{"formula": "Al3Sc5N8", "sg": "C2/m, #12", "case": "neutral vacant Al site (site 2 of 2), 32-atom cell, μ_i = μ_i(pure element)", "xc": "PBEsol", "remark": "doubtful", "E_form [eV]": 8.02}